[harmonic transition-state theory on rev-vdW-DF2] formation of cyclo[CH2CHCHCHCHCH]* and H* from 1,3-cyclohexadiene adsorbed on Rh(100), chd: 1,3-cyclohexadiene (remark: this method missed its lab check on barriers): log₁₀ of the forward rate constant kf (s⁻¹) at 200 °C = 12.1, log₁₀ of the forward rate constant kf (s⁻¹) at 300 °C = 12.3, log₁₀ of the forward rate constant kf (s⁻¹) at 400 °C = 12.4, log10 kb (s⁻¹ per site, unit coverages) at 300 °C = 5.5, log10 of the probability of reaction per surface impingement from the gas at 300 °C = 0.0
[harmonic transition-state theory on RPBE//rev-vdW-DF2] Ir(CH2CHCH2)* + H* → Ir* + CH3CHCH2* on Ir(100) (remark: the saddle is only one stage's, and another may be higher; DFT didn't follow the whole path; an earlier saddle may be higher): log10(kf/s⁻¹) at 200 °C, per site at unit coverages = -0.3, log10(kf/s⁻¹) at 300 °C, per site at unit coverages = 2.0, log10(kf/s⁻¹) at 400 °C, per site at unit coverages = 3.6, log10 kb (s⁻¹ per site, unit coverages) at 300 °C = 6.1
[harmonic transition-state theory on r2SCAN+rVV10//rev-vdW-DF2] surface reaction HCOOH(ads) → COOH(ads) + H(ads) on Cp-covered Ru(0001) (1.3 Cp nm⁻²), simulation cell of 1.59 nm² in the surface plane (remark: the same calculation in rev-vdW-DF2 missed its lab check on clean surfaces' barriers): log₁₀ of the forward rate constant kf (s⁻¹) at 200 °C = 12.3, log₁₀ of the forward rate constant kf (s⁻¹) at 300 °C = 12.3, log₁₀ of the forward rate constant kf (s⁻¹) at 400 °C = 12.4, log10 kb (s⁻¹ per site, unit coverages) at 300 °C = 3.7
[harmonic transition-state theory on RPBE//rev-vdW-DF2] reaction Mo(CH2CHCH2)Cp(CO)2* → MoCp(CO)2* + CH2CHCH2* on Mo(110) precovered with 9.1 NH per nm², simulation cell of 1.75 nm² in the surface plane (remark: the layer has a lower arrangement that the search missed; the layer rearranges into a higher form than its reference, and a lower one may exist; the barrier may be far too high, as the top wasn't joined to the reactant; no saddle, as the path falls straight to the products; may be too fast, as any rise to the separated fragments isn't counted; the reactant is unbound in this method, so this means little): log₁₀ of the forward rate constant kf (s⁻¹) at 200 °C = 8.7, log₁₀ of the forward rate constant kf (s⁻¹) at 300 °C = 9.4, log₁₀ of the forward rate constant kf (s⁻¹) at 400 °C = 10.0